1. R-3c NdAlO3(0001)/R-3c Al2O3(01-12) junction: r²SCAN+rVV10 with HSE06 band edges (remark: 4f levels left out) valence offset (film less substrate) -0.85 eV, conduction offset (film less substrate) -3.37 eV
2. I-42d CuGaSe2(110)/P-4m2 Ga2AsP(100) [zincblende (110)] junction: r²SCAN+rVV10 with dielectric-dependent hybrid r²SCAN band edges (remark: not checked against measurements) valence offset (film less substrate) -0.01 eV, conduction offset (film less substrate) -0.54 eV
3. Pm-3m LaAlO3(110) on P3221 SiO2(10-10): r²SCAN+rVV10 with HSE06 band edges valence offset (film less substrate) 1.81 eV, conduction offset (film less substrate) -1.18 eV; vs measured: the interface of SiO2 with LaAlO3: valence band offset = 2.5 eV (LaAlO3's edge is the higher)
4. I-4 Hg2GeSe4(001)/Ia-3 Mg3P2(110) junction: r²SCAN+rVV10 with HSE06 band edges valence offset (film less substrate) -0.06 eV, conduction offset (film less substrate) -1.17 eV
5. I-42d AgGaSe2(101) on Fm-3m Cs2GeF6(110): r²SCAN+rVV10 with HSE06 band edges valence offset (film less substrate) 5.09 eV, conduction offset (film less substrate) -2.32 eV
6. P3_121 Te(10-10)/I4/mcm SrS2(112) junction: r²SCAN+rVV10 with HSE06 band edges valence offset (film less substrate) 0.17 eV, conduction offset (film less substrate) -1.80 eV
7. F-43m SiC(111)B/P6_3mc AlN(0001)A junction: r²SCAN+rVV10 with HSE06 band edges (remark: this method missed its lab check) valence offset (film less substrate) 1.07 eV, conduction offset (film less substrate) -2.35 eV; vs measured: the interface of SiC with AlN: conduction band offset = 1.7 eV (AlN's edge is the higher, SiC is the 4H polytype); the interface of SiC with AlN (wurtzite): valence band offset = 1.7 eV (in size, film, AlN grown on 6H-SiC, strained, extrapolated to zero thickness)
8. I-42m Cu2CdSnTe4(101) on P42/nmc ZrO2(101): r²SCAN+rVV10 with HSE06 band edges valence offset (film less substrate) 4.00 eV, conduction offset (film less substrate) -1.18 eV
9. Pmc21 ScAlN2(110) [wurtzite (10-10)] on F-43m InAs(110): r²SCAN+rVV10 with HSE06 band edges valence offset (film less substrate) -2.02 eV, conduction offset (film less substrate) 1.90 eV
10. Cmcm MgTi2O5(001) on I-42d CuPN2(110): r²SCAN+rVV10 with HSE06 band edges valence offset (film less substrate) -1.86 eV, conduction offset (film less substrate) -0.69 eV
11. P-3m1 La2O3(0001)/P-3m1 CaCd2As2(0001) junction: r²SCAN+rVV10 with HSE06 band edges valence offset (film less substrate) -3.13 eV, conduction offset (film less substrate) 1.23 eV
12. Pbam PbZrO3(001)/Pbcn Rh2S3(100) junction: r²SCAN+rVV10 with HSE06 band edges valence offset (film less substrate) -1.49 eV, conduction offset (film less substrate) 0.89 eV
13. I-42d CuAlTe2(110)/P-4m2 InGaAs2(112) [zincblende (110)] junction, coincidence cell 2: r²SCAN+rVV10 (remark: not checked against measurements) valence offset (film less substrate) 0.22 eV, conduction offset (film less substrate) 1.55 eV
14. Pm-3m ScF3(100)/I-42m Cu2CdSnS4(001) junction: r²SCAN+rVV10 with HSE06 band edges valence offset (film less substrate) -6.54 eV, conduction offset (film less substrate) 1.18 eV
15. P6_3/mmc BN(0001)/F-43m AlSb(110) junction: r²SCAN+rVV10 with HSE06 band edges valence offset (film less substrate) -1.72 eV, conduction offset (film less substrate) 2.25 eV
16. P4/nmm SmSF(001) on F-43m GaP(100): r²SCAN+rVV10 with HSE06 band edges (remark: 4f levels left out) valence offset (film less substrate) -1.88 eV, conduction offset (film less substrate) -2.06 eV
17. P-3m1 La2O3(01-11)/R-3 ZnSnF6(01-12) junction: r²SCAN+rVV10 with HSE06 band edges valence offset (film less substrate) 3.72 eV, conduction offset (film less substrate) 2.67 eV
18. Pm-3m BaSnO3(110)/Pnma Sb2Se3(100) junction: r²SCAN+rVV10 with HSE06 band edges valence offset (film less substrate) -2.23 eV, conduction offset (film less substrate) -0.99 eV
19. P2/c InNbO4(010)/P4_12_12 SiO2(001) junction: r²SCAN+rVV10 with HSE06 band edges valence offset (film less substrate) 0.24 eV, conduction offset (film less substrate) -2.44 eV
20. I-42d CuGaSe2(110)/I-42d ZnSiAs2(110) junction: DFT-HSE06 (remark: not checked against measurements) valence offset (film less substrate) -0.22 eV, conduction offset (film less substrate) -0.54 eV
21. Pnma CsPbBr3(010) on Fd-3m Co3O4(100): r²SCAN+rVV10 with HSE06 band edges valence offset (film less substrate) 2.20 eV
22. I4_1/amd ScPO4(110)/P-1 CaGe2O5(10-1) junction: r²SCAN+rVV10 with HSE06 band edges valence offset (film less substrate) -0.13 eV, conduction offset (film less substrate) 1.91 eV
23. I-42d ZnGeAs2(110)/I-42d AgInS2(110) junction: DFT-HSE06 (remark: not checked against measurements) valence offset (film less substrate) 0.97 eV, conduction offset (film less substrate) 0.56 eV
24. Fdd2 PtF4(100)/F-43m AlP(110) junction: r²SCAN+rVV10 with HSE06 band edges valence offset (film less substrate) -1.13 eV, conduction offset (film less substrate) -0.09 eV
25. P6_3mc CuI(11-20)/Ia-3 Lu2O3(100) junction: r²SCAN+rVV10 with HSE06 band edges valence offset (film less substrate) 1.77 eV, conduction offset (film less substrate) -1.35 eV
26. C2/m ZnV2O6(10-1)/I4/mmm XeF2(110) junction: r²SCAN+rVV10 with HSE06 band edges valence offset (film less substrate) 0.03 eV, conduction offset (film less substrate) -0.27 eV
27. Fm-3m HfO2(111)/I4_1/amd CaCrO4(100) junction: r²SCAN+rVV10 with HSE06 band edges valence offset (film less substrate) 0.88 eV, conduction offset (film less substrate) 2.75 eV
28. Pm-3m Sr3BiN(110) on P63mc AlN(11-20): r²SCAN+rVV10 with HSE06 band edges valence offset (film less substrate) 3.86 eV, conduction offset (film less substrate) -1.06 eV
29. P6_3/mmc BN(0001)/P4mm PbTiO3(100) junction: r²SCAN+rVV10 with HSE06 band edges valence offset (film less substrate) -0.84 eV, conduction offset (film less substrate) 1.82 eV
30. I-42d MgGeP2(101)/I-42d AgAlS2(101) junction, coincidence cell 2: r²SCAN+rVV10 with dielectric-dependent hybrid r²SCAN band edges (remark: this method missed its lab check) valence offset (film less substrate) 0.65 eV, conduction offset (film less substrate) -0.89 eV
31. I-42d CuInTe2(001)/F-43m AgI(100) junction, coincidence cell 2: DFT-HSE06 (remark: not checked against measurements) valence offset (film less substrate) 0.56 eV, conduction offset (film less substrate) -0.88 eV
32. P4_2/nmc HfO2(001)/Cmc2_1 SrBi2Ta2O9(100) junction: r²SCAN+rVV10 with HSE06 band edges valence offset (film less substrate) -0.50 eV, conduction offset (film less substrate) 2.07 eV